Computed values

Compound; Space group; System; Theory; Result
SnGeO3; R-3; sheet, 2 layers; HSE06; EA 2.27 eV
CaBi2ZrO6; R3; neutral bismuth vacancy (V(Bi)) (site 1 of 2), 30-atom cell; HSE06; "calculated maximum gap around the Fermi energy 1.823 eV; calculated ε(lowest unoccupied) − ε(highest occupied) 1.117 eV; net spin magnetisation per cell 1 μ_B; highest spin magnetic moment among all atomic sites 0.350 μ_B"
ordered HfAs0.5P0.5; R3m; -; HSE06; DOS within ~0.2 eV of EF 0.082 states/eV per atom
SnSi3C2Ge2; Pm; neutral tin-on-silicon antisite defect (Sn(Si)) (site 5 of 6), 32-atom cell; HSEsol; DOS within ~0.4 eV of EF 0.049 states/eV per atom